I-42d CuAlS2(110) on Fd-3m C(110), fit 2
functional: r²SCAN+rVV10 with HSE06 band edges
valence offset (film less substrate): 0.0420 eV
conduction offset (film less substrate): -2.13 eV

NdB3O6(10-1)/SrTiO3(100) junction
functional: r²SCAN+rVV10 with HSE06 band edges
remark: 4f levels left out
valence offset (film less substrate): -0.723 eV
conduction offset (film less substrate): 3.39 eV